| crystal | symmetry | theory | result |
|---|---|---|---|
| rhombohedral Tl3SbS3 | R3m, No. 160 | DFT-r2SCAN | optical dielectric constant calculated with r2SCAN 9.13 |
| tetragonal CuCs3O2 | P41212, No. 92 | r2SCAN+U | ΔE_f -1.2 eV/atom |